Computed values

| Compound | Symmetry | System | Functional | Remark | Result |
|---|---|---|---|---|---|
| intermetallic Ba2SnBi2 | Ibam | on the lattice of Ba2ZnBi2 | DFT-PBEsol | - | average DOS within approximately ±0.2 eV of the Fermi level 0.483 states/eV per atom |
| magnesium lead tin selenide MgPbSn2Se4 | P2/m | +1.8% shear strain between [100] and [010] | DFT (r2SCAN) | - | mean NN distance 2.905 Å; minimum first-shell coordination distance d_min of Mg 2.844 Å; maximum distance from Mg to its first-shell neighbors 2.892 Å |
| silver tetracyanoborate | P-43m | at 1.5 GPa | B1WC | - | computed VBM–CBM gap 5.76 eV |
| C8O4Se2 | Pca21 | - | rVV10 | - | B_0 16 GPa |
| Al8PAs3Sb4 | C2 | +0.75% uniaxial strain along [010] | DFT (r2SCAN) | - | hole eff. mass (directional harmonic avg.) 0.333 m_0; E_strained − E_unstrained 0.308 meV atom⁻¹; uniaxial stress (tension positive) 0.524 GPa |
| intermetallic FeAu9Cu2 | P4/mmm | - | SOGGA | doubtful: it includes the strain energy of another functional's geometry | formation enthalpy 0.04 eV atom⁻¹ |
| C8H20Cu2I2N4S4 | P-1 | at 0.5 GPa | DFT (LDA) | - | computed VBM–CBM gap 2.00 eV |
| intermetallic Ta5Rh4Co | P4/mmm | - | hybrid DFT (HSE06) | doubtful: it includes the strain energy of another functional's geometry | formation enthalpy -0.45 eV atom⁻¹ |